| crystal | case | functional | remark | result |
|---|---|---|---|---|
| dried amorphous SiO2, with strained, exposed Si and 1.4 free OH per nm² | PCl3 adsorbed, 1.45 nm² cell | transition-state theory on rev-vdW-DF2//r2SCAN+rVV10 | not checked against measurements; one patch of a glass that a learned potential made; the slab has a lower form | k_B T² d ln k_des/dT for molecular desorption at 250 °C 0.42 eV; log10 of the rate coefficient for molecular desorption in s⁻¹ at 150 °C 11.0; log10 of the rate coefficient for molecular desorption in s⁻¹ at 250 °C 12.0; log10 of the rate coefficient for molecular desorption in s⁻¹ at 350 °C 12.7; log10 of the rate coefficient for molecular desorption in s⁻¹ at 450 °C 13.1 |
| a-Si3N4 surface bearing 4.3 NH2 groups and 4.3 NH groups per nm² | bis(ethylcyclopentadienyl)ruthenium adsorbed on a full inhibitor layer of 1,2,4-triazole (bound by triazole + NH2* → C2H2N3* + NH3; 3.4 per nm²), 1.16 nm² periodic slab model | transition-state theory on rev-vdW-DF2//r2SCAN+rVV10 | not checked against measurements; one patch of a glass that a learned potential made; the slab has a lower form; with estimated vibrations | k_B T² d ln k_des/dT for molecular desorption at 250 °C 0.69 eV; log10 of the rate coefficient for molecular desorption in s⁻¹ at 150 °C 10.0; log10 of the rate coefficient for molecular desorption in s⁻¹ at 250 °C 11.6; log10 of the rate coefficient for molecular desorption in s⁻¹ at 350 °C 12.7 |
| clean tungsten (110) surface | bis(cyclopentadienyl)dihydridomolybdenum adsorbed on a full inhibitor layer of aniline (bound by aniline → C6H6N* + ½ H2; 2.0 per nm²), less one molecule per cell,, 1.48 nm² periodic slab model | transition-state theory on rev-vdW-DF2//r2SCAN+rVV10 | not checked against measurements; with estimated vibrations | k_B T² d ln k_des/dT for molecular desorption at 250 °C 4.28 eV; log10 of the rate coefficient for molecular desorption in s⁻¹ at 150 °C -33.1; log10 of the rate coefficient for molecular desorption in s⁻¹ at 250 °C -23.3; log10 of the rate coefficient for molecular desorption in s⁻¹ at 350 °C -16.7 |
| clean TiN(100) | MoO2Cl2 adsorbed on a full inhibitor layer of pyrrole (bound by pyrrole → C4H4N* + ½ H2; 3.9 per nm²), 1.78 nm² periodic slab model | transition-state theory on r2SCAN+rVV10 | not checked against measurements; the inhibitors move aside, over an unknown barrier; with estimated vibrations | k_B T² d ln k_des/dT for molecular desorption at 400 °C 2.33 eV; log10 of the pre-exponential factor for molecular desorption in s⁻¹ at 400 °C 19.1; log10 of the rate coefficient for molecular desorption in s⁻¹ at 250 °C -3.4; log10 of the rate coefficient for molecular desorption in s⁻¹ at 400 °C 1.7; log10 of the rate coefficient for molecular desorption in s⁻¹ at 550 °C 4.8 |